Computed values

## ScPS4, sheet
optPBE-vdW results
ionization potential: 6.68 eV

## AlCl3 (aluminum chloride) (R-3, no. 148), 2D form, 1 layer
rVV10 results
ionization potential: 8.02 eV